Formula  System  Functional  Remark  Result
the reaction MoOI4* → MoOI3* + I* on Si-terminated hexagonal MoSi2(10-11)  -  harmonic transition-state theory on r2SCAN+rVV10//rev-vdW-DF2  the same calculation in rev-vdW-DF2 missed its lab check on barriers; the surface itself rearranges; the saddle has no imaginary mode on a rigid slab; the saddle is mainly another motion than the bond's breaking; further bonds break past the saddle  log10(k_rev/s⁻¹) at 300 °C, per site at unit coverages 1.5
CH2CH(ads) → CH2(ads) + CH(ads) on ZrSi2(021) (Si termination, axis order c < a < b)  -  optB88-vdW//rev-vdW-DF2  the same calculation in rev-vdW-DF2 missed its lab check  activation barrier relative to the adsorbed reactant 0.96 eV
H_i in a-Ga-Zn-O (Ga:Zn = 1:2)  site-averaged value  HISS + transition-state theory with r2SCAN prefactors  a learned potential made the glass; not checked against measurements  order of magnitude (log10) of the per-second rate at which the proton moves to another O by its lowest-barrier hop at 100 °C, charge state +1 5.1; order of magnitude (log10) of the per-second rate at which the proton moves to another O by its lowest-barrier hop at 250 °C, charge state +1 7.4; order of magnitude (log10) of the per-second rate at which the proton moves to another O by its lowest-barrier hop at 400 °C, charge state +1 8.7
Si  Zn_i center, total spin moment of 0 μB in the +2 charge state and 1 μB in the +1 charge state  HISS  such values missed their lab check  Franck–Condon relaxation energy in charge state +2 after a vertical transition from charge state +1 0.01 eV; Huang–Rhys factor in charge state +2, starting from the geometry of charge state +1 0.32; ħΩ (charge +2, +2/+1 configuration coordinate) 35 meV; Franck–Condon relaxation energy in charge state +1 after a vertical transition from charge state +2 0.01 eV; Huang–Rhys factor in charge state +1, starting from the geometry of charge state +2 0.32; ħΩ (charge +1, +2/+1 configuration coordinate) 35 meV
AlN(0001) surface terminated by NH2 on three quarters of the top Al and by NH3 on the remaining quarter  reaction N-H* + Hf(NEtMe)4 → N-Hf(NEtMe)3* + HNEtMe (Hf(NEtMe)4 = tetrakis(ethylmethylamido)hafnium), slab cell with a surface area of 1.00 nm²  ωB97M-V//r2SCAN+rVV10  not checked against measurements; the polar slab has an unscreened field  energy of the adsorbed products relative to the separated reactants -0.36 eV; reaction energy between isolated reactants and isolated products 0.12 eV; annealed-surface reaction energy, separated reactants to separated products -1.70 eV; reaction energy for desorption of the gaseous product 0.48 eV
CN adsorbed on Ir(111) with a precoverage of 7.8 CH nm⁻²  lateral cell area: 1.03 nm²  rev-vdW-DF2  this method missed its lab check on clean surfaces  reaction energy to form it from the gases CH4, NH3 and H2 2.30 eV; change in adsorption energy relative to the clean surface (positive = weaker binding) -0.10 eV
clean AlN(10-10) surface  neutral Be atom on Al's site, lateral cell area of 1.23 nm²  r2SCAN+rVV10  a carrier lies partly on the slab's underside; includes a rearrangement of the surface  Bader charge of the Be atom (in the second atomic layer) 1.73 e; Bader charge of the Be atom (in the fourth atomic layer) 1.73 e
amorphous InGaZnO4 quenched at 3 K/ps  O atom (neighbours Zn at 2.13 Å (which has 4 O), In at 2.16 Å (5 O), In at 2.16 Å (4 O), In at 2.28 Å (5 O); 2.83 Å from the defect) at an O vacancy (charge +2; the missing O was bonded to 3 In; nearest metals In at 2.2 Å, In at 2.3 Å, In at 2.4 Å, Zn at 2.8 Å and Ga at 3.4 Å)  LAK on r2SCAN geometries  such values missed their lab check; a learned potential made the glass; includes a lasting rearrangement of the glass  C_Q(¹⁷O) -3.18 MHz; asymmetry ηQ of the quadrupole coupling tensor 0.84
Rh_1 on W(110)  -  RPBE  the same calculation in r2SCAN+rVV10 missed its lab check on barriers  adatom migration barrier for hopping in the most favorable direction 0.691 eV
Si2H6 adsorbed on bare Si0.5Ge0.5(100), with buckled dimers (p(2×2))  coverage 0.82 per nm², intact  rev-vdW-DF2//r2SCAN+rVV10  the same calculation in r2SCAN+rVV10 missed its lab check; one random arrangement of the alloy; at best metastable, as a reacted form is lower in r2SCAN+rVV10  ΔE_ads (negative means binding) -0.54 eV
breakup of the free AlH(NCO)⁻ ion into separated AlH and NCO⁻ fragments  -  ωB97M-V//ωB97X-D3(BJ)  not checked against measurements  ΔE of dissociation at 0 K 1.85 eV
H at the coherent twin boundary of a Σ3 (111)[1-10] symmetric tilt bicrystal of fcc Rh  number of solute atoms per unit GB area = 1.33 nm⁻²  DFT-PBEsol  the same calculation in r2SCAN missed its lab check; the solute's site lies off the boundary plane  ΔE_seg of the lowest-energy segregation site vs. the most stable bulk Rh site (negative = favourable) 0.01 eV
wurtzite AlN with In on 25% of the cation sites, with the dopants filling adjacent basal planes in turn  stress-free, Al36In12N48 cell  r2SCAN+rVV10  -  mean basal-plane Born effective charge of In (⊥ c) 2.74 e; average Born effective charge of In along the c axis 2.27 e; mean basal-plane Born effective charge of Al (⊥ c) 2.53 e; average Born effective charge of Al along the c axis 2.93 e; mean basal-plane Born effective charge of N (⊥ c) -2.58 e; average Born effective charge of N along the c axis -2.76 e
dehydrated amorphous SiO2 surface exposing strained silicon atoms and bearing 1.4 free OH groups per square nanometer  C atom (in C4H10Ga; bonded to 2 H, C and Ga; one of 2 alike) of reacted GaEt3 (split into C4H10Ga (on O) and C2H5 (on Si)), θ = 0.69 nm⁻²  PBEsol ΔSCF on r2SCAN+rVV10 geometries  not checked against measurements; one small patch, and a learned potential made the glass; the surface is metastable, as it has a lower form; other products may be lower  core-level C 1s binding-energy shift (relative to C bonded to 2 H, C and Ga in gaseous GaEt3) 0.04 eV
clean InP(110) surface  reaction N (adatom) + P (top layer) → N (top layer) + P (adatom) (an adatom's exchange into the top layer), lateral cell area of 1.47 nm²  RPBE//r2SCAN+rVV10  not checked against measurements  ΔrE 0.37 eV
a free-standing (110) film of 8 cation layers cut from monoclinic (P21/c) Hf0.5Zr0.5O2  Hf and Zr in alternate planes, with 4 H2O taken up on each face per 38 Å² cell  r2SCAN+rVV10  not checked against measurements; some molecules are loosely bound and turn easily; sensitive to the arrangement of H  (d_7,8 − d_bulk)/d_bulk for cation planes numbered from the face with higher E_vac 2.2 %